{"formula": "(0001)-oriented hexagonal GaMg7 surface", "sg": "No. 187", "xc": "RPBE", "hydrogen adsorption energy calculated with the RPBE functional [eV]": -0.08}
{"formula": "(001)-oriented tetragonal HgPd3 surface", "sg": "No. 139", "xc": "r2SCAN", "surface energy per unit area [J/m²]": 1.4}
{"formula": "ZrTa3N6", "sg": "Ia-3", "xc": "r2SCAN", "magnetization M [μB per atom]": 0.0}
{"formula": "(11-26)-oriented rhombohedral MnTe3V surface", "sg": "No. 148", "xc": "r²SCAN+rVV10", "surface energy per unit area [J/m²]": 0.5}